gas-phase reaction LiEt → Li + Et by ωB97M-V//PBE0-D3(BJ) (remark: not checked against measurements) → enthalpy of bond dissociation at 298 K 175.0 kJ mol⁻¹, reaction Gibbs free energy at 298 K and 1 bar 139 kJ mol⁻¹, reaction Gibbs free energy at 500 K and 1 bar 114 kJ mol⁻¹, reaction Gibbs free energy at 700 K and 1 bar 90 kJ mol⁻¹
gas-phase reaction Hf(NMe2)4(OMe2) → Hf(NMe2)4 + Me2O by ωB97M(2)//PBE0-D3(BJ) (remark: not checked against measurements) → enthalpy of bond dissociation at 298 K 45.6 kJ mol⁻¹